| compound | symmetry | theory | energy of mixing from Ba5Se4Te and Ba5S4Te in the Immm structure [meV/atom] |
|---|---|---|---|
| orthorhombic Ba$_5$SeS$_3$Te | Imm2, #44 | HSE06 | 6.017 |